DFT results

When the etch step (*Si)Si(OH)3 + H2O2(g) → *Si(OH) + Si(OH)4(g) (H2O2 breaking the last Si-Si back bond; once the site has reacted with 2 H2O) on H/Si(110) at a coverage of one H on every top-layer Si atom (lateral cell size: 1.25 nm²) is calculated with HSE06-D3(BJ)//r²SCAN+rVV10 (remark: its k-points omit Γ, so the gap may be too wide; may include the relief of strain in an etched pit), the calculated E_LUMO − E_HOMO of the reacted thin slab (surface states counted, any gas product removed) is 2.53 eV, the vacuum-aligned highest occupied level of the product slab, free of gaseous products is -5.50 eV and the lowest unoccupied energy level of the slab relative to vacuum after the reaction step and removal of any gaseous product is -2.97 eV.
We ran HSE06 on r²SCAN geometries on a Ga atom (bonded to 6 O; 3.30 Å from the defect) at interstitial H (charge -1; as H on metal; nearest metals Ga at 1.6 Å, Ga at 1.6 Å, Ga at 2.5 Å, Ga at 3.1 Å and Ga at 3.3 Å) in amorphous In-Ga-Zn oxide (In:Ga:Zn = 1:4:1) (remark: such values missed their lab check; a learned potential made the glass; usually not the lowest form at this charge; includes a lasting rearrangement of the glass) and found that its ⁷¹Ga quadrupolar coupling constant C_Q is -12.7 MHz.
We ran r²SCAN+rVV10 on P21/c monoclinic HfO2 in which Se occupies 3.12% of the anion sites (no applied stress or strain, modeled with a Hf32O62Se2 cell) and found that its beta angle of the monoclinic unit cell is 98.7 degrees and its average volume per cation is 34.72 Å³.
We ran HSE06 + one-dimensional multiphonon theory on N incorporated on the O sublattice in sapphire (Al2O3) (M_tot = 0 μ_B at q = +3, M_tot = 1 μ_B at q = +2) (remark: it has rearranged away from the named sites; a lower electronic state was found; from an extrapolated curve; other routes probably dominate; such values missed their lab check badly, and real capture can be far faster) and found that its electron capture cross section by direct multiphonon emission at 300 K for the defect in charge state +3 is 4.2e-15 cm², its electron capture cross section by direct multiphonon emission at 150 K for the defect in charge state +3 is 6.5e-15 cm², its electron capture cross section by direct multiphonon emission at 450 K for the defect in charge state +3 is 4.7e-15 cm², its direct multiphonon electron capture coefficient at 300 K for the defect in charge state +3 is 7.9e-08 cm³/s and its local Arrhenius activation energy of the electron-capture cross-section σn at about 300 K, trap charge +3 before capture is 0.00 eV.